* CuIn2Te4 [I-4, no. 82]: PBEsol mean density of states in a window of roughly ±0.2 eV centred on E_F 0.511 states/eV per atom
* double perovskite barium yttrium tantalate [Fm-3m, no. 225]: PET-OMAD-S (machine-learned potential) mean atomic volume 15 Å³ per atom